Computed values

crystal	case	method	remark	result
Cl interstitial in 2:2:1 (In:Ga:Zn) amorphous In-Ga-Zn oxide	average over sites	HSE06 (relaxed in HSE06) + transition-state theory with r2SCAN prefactors	a learned potential made the glass; not checked against measurements; a lower hop is often missed; one hop doesn't show how mobile it is	log10 of the Cl jump frequency per second via the lowest-barrier path, q = -1, at 100 °C -6.6; log10 of the Cl jump frequency per second via the lowest-barrier path, q = -1, at 250 °C -1.2; log10 of the Cl jump frequency per second via the lowest-barrier path, q = -1, at 400 °C 1.9
oxygen vacancy in amorphous mixed In–Ga oxide, metal ratio In:Ga = 3:1	average over sites	HISS + transition-state theory with r2SCAN prefactors	a learned potential made the glass; not checked against measurements; leaves out hops that are too fast for the theory, which lowers the mean	log10 of the vacancy hop rate (s⁻¹), lowest-barrier hop, charge state +2, 100 °C 5.1; log10 of the vacancy hop rate (s⁻¹), lowest-barrier hop, charge state +2, 250 °C 7.3; log10 of the vacancy hop rate (s⁻¹), lowest-barrier hop, charge state +2, 400 °C 8.5
interstitial F in amorphous In-Ga-Zn oxide (In:Ga:Zn = 1:1:2)	mean over sites	DD-PBE0 + transition-state theory with r2SCAN prefactors	a learned potential made the glass; not checked against measurements; a lower hop is often missed; one hop doesn't show how mobile it is	log10 of the F jump frequency per second via the lowest-barrier path, q = -1, at 100 °C -2.2; log10 of the F jump frequency per second via the lowest-barrier path, q = -1, at 250 °C 2.1; log10 of the F jump frequency per second via the lowest-barrier path, q = -1, at 400 °C 4.5
an O vacancy holding one H in amorphous Sn-Zn oxide (Sn:Zn = 1:2)	mean over sites	HSE06 + transition-state theory with r2SCAN prefactors	a learned potential made the glass; not checked against measurements	common logarithm of the jump frequency in s⁻¹ for the lowest-barrier H migration step among metal cations, charge state +1, at 100 °C -10.5; common logarithm of the jump frequency in s⁻¹ for the lowest-barrier H migration step among metal cations, charge state +1, at 250 °C -3.6; common logarithm of the jump frequency in s⁻¹ for the lowest-barrier H migration step among metal cations, charge state +1, at 400 °C 0.2
an O vacancy holding two H in amorphous Ga-Zn oxide (Ga:Zn = 2:1)	mean over sites	HSE06 (relaxed in HSE06) + transition-state theory with r2SCAN prefactors	a learned potential made the glass; not checked against measurements	common logarithm of the jump frequency in s⁻¹ for the lowest-barrier H migration step among metal cations, charge state 0, at 100 °C 1.9
an O vacancy in amorphous Ga-Zn oxide (Ga:Zn = 1:1)	mean over sites	HISS + transition-state theory with r2SCAN prefactors	a learned potential made the glass; not checked against measurements; leaves out hops that are too fast for the theory, which lowers the mean	log10 of the vacancy hop rate (s⁻¹), lowest-barrier hop, charge state +2, 250 °C 4.5; log10 of the vacancy hop rate (s⁻¹), lowest-barrier hop, charge state +2, 400 °C 6.3
H interstitial in 3:1:2 (In:Hf:Zn) amorphous In-Hf-Zn oxide	average over sites	r2SCAN + transition-state theory	a learned potential made the glass; not checked against measurements; leaves out hops that are too fast for the theory, which lowers the mean	log10(k/s⁻¹) for the lowest-barrier proton transfer between O atoms at 400 °C, q = +1 8.6
oxygen vacancy in amorphous mixed In–Sn oxide, metal ratio In:Sn = 9:1	average over sites	DD-PBE0 + transition-state theory with r2SCAN prefactors	a learned potential made the glass; not checked against measurements; leaves out hops that are too fast for the theory, which lowers the mean	log10 of the vacancy hop rate (s⁻¹), lowest-barrier hop, charge state +2, 100 °C 4.9; log10 of the vacancy hop rate (s⁻¹), lowest-barrier hop, charge state +2, 250 °C 7.3; log10 of the vacancy hop rate (s⁻¹), lowest-barrier hop, charge state +2, 400 °C 8.6
oxygen vacancy in amorphous mixed In–Sb oxide, metal ratio In:Sb = 5:1	average over sites	HISS + transition-state theory with r2SCAN prefactors	a learned potential made the glass; not checked against measurements	log10 of the vacancy hop rate (s⁻¹), lowest-barrier hop, charge state +2, 100 °C 4.6; log10 of the vacancy hop rate (s⁻¹), lowest-barrier hop, charge state +2, 250 °C 7.0; log10 of the vacancy hop rate (s⁻¹), lowest-barrier hop, charge state +2, 400 °C 8.3
Cl_O in amorphous In-Ga-Zn-O (In:Ga:Zn = 2:1:2)	average over sites	r2SCAN + transition-state theory	a learned potential made the glass; not checked against measurements; a lower hop is often missed; one hop doesn't show how mobile it is	log10 of the Cl jump frequency per second via the lowest-barrier path, q = +1, at 100 °C -6.4; log10 of the Cl jump frequency per second via the lowest-barrier path, q = +1, at 250 °C -1.0; log10 of the Cl jump frequency per second via the lowest-barrier path, q = +1, at 400 °C 2.0
interstitial O in amorphous InGaZnO4 (cooled at 270 K/ps)	mean over sites	HSE06 + transition-state theory with r2SCAN prefactors	a learned potential made the glass; not checked against measurements; it may sooner change its charge at some sites; a lower hop is often missed	log10 of the lowest-barrier hop rate per second, charge -2, spare oxide ion moving on, at 100 °C 2.0; log10 of the lowest-barrier hop rate per second, charge -2, spare oxide ion moving on, at 250 °C 5.1; log10 of the lowest-barrier hop rate per second, charge -2, spare oxide ion moving on, at 400 °C 6.8
oxygen interstitial (O_i) in amorphous In-Zn oxide with In:Zn = 5:1	average over sites	HISS + transition-state theory with r2SCAN prefactors	a learned potential made the glass; not checked against measurements; it may sooner change its charge at most sites; a lower hop is often missed	log10 of the lowest-barrier hop rate per second, charge -2, spare oxide ion moving on, at 100 °C 0.6; log10 of the lowest-barrier hop rate per second, charge -2, spare oxide ion moving on, at 250 °C 4.2; log10 of the lowest-barrier hop rate per second, charge -2, spare oxide ion moving on, at 400 °C 6.1
F_O in amorphous In-Ga-Zn-O (In:Ga:Zn = 1:2:1)	average over sites	r2SCAN + transition-state theory	a learned potential made the glass; not checked against measurements; a lower hop is often missed; one hop doesn't show how mobile it is	log10 of the F jump frequency per second via the lowest-barrier path, q = +1, at 100 °C -10.1; log10 of the F jump frequency per second via the lowest-barrier path, q = +1, at 250 °C -3.4; log10 of the F jump frequency per second via the lowest-barrier path, q = +1, at 400 °C 0.3
H interstitial in 1:1:1 (In:Ga:Mg) amorphous In-Ga-Mg oxide	average over sites	HSE06 + transition-state theory with r2SCAN prefactors	a learned potential made the glass; not checked against measurements; only 9 of 18 sites gave a value; a larger cell would probably lower r2SCAN's barrier at some sites	base-10 logarithm of the transition-state-theory rate (per second) for metal-bound H to hydroxyl conversion over the lowest barrier, q = -1, 100 °C -1.3; base-10 logarithm of the transition-state-theory rate (per second) for metal-bound H to hydroxyl conversion over the lowest barrier, q = -1, 250 °C 2.8; base-10 logarithm of the transition-state-theory rate (per second) for metal-bound H to hydroxyl conversion over the lowest barrier, q = -1, 400 °C 5.1
hydrogen interstitial (H_i) in amorphous In-Hf oxide with In:Hf = 5:1	average over sites	HSE06 + transition-state theory with r2SCAN prefactors	a learned potential made the glass; not checked against measurements; in r2SCAN it would probably ionise first at some sites	common logarithm of the jump frequency in s⁻¹ for the lowest-barrier H migration step among metal cations, charge state -1, at 100 °C 1.5; common logarithm of the jump frequency in s⁻¹ for the lowest-barrier H migration step among metal cations, charge state -1, at 250 °C 4.9; common logarithm of the jump frequency in s⁻¹ for the lowest-barrier H migration step among metal cations, charge state -1, at 400 °C 6.8
interstitial F in amorphous In-Ga oxide (In:Ga = 1:2)	mean over sites	r2SCAN + transition-state theory	a learned potential made the glass; not checked against measurements; a lower hop is often missed; one hop doesn't show how mobile it is	log10 of the F jump frequency per second via the lowest-barrier path, q = -1, at 100 °C -1.1; log10 of the F jump frequency per second via the lowest-barrier path, q = -1, at 250 °C 2.9; log10 of the F jump frequency per second via the lowest-barrier path, q = -1, at 400 °C 5.2
an O vacancy holding one H in amorphous In-Sc oxide (In:Sc = 5:1)	mean over sites	r2SCAN + transition-state theory	a learned potential made the glass; not checked against measurements; in r2SCAN it would probably ionise first at some sites	base-10 logarithm of the transition-state-theory rate (per second) for metal-bound H to hydroxyl conversion over the lowest barrier, q = +1, 100 °C -5.8; base-10 logarithm of the transition-state-theory rate (per second) for metal-bound H to hydroxyl conversion over the lowest barrier, q = +1, 250 °C -0.4; base-10 logarithm of the transition-state-theory rate (per second) for metal-bound H to hydroxyl conversion over the lowest barrier, q = +1, 400 °C 2.7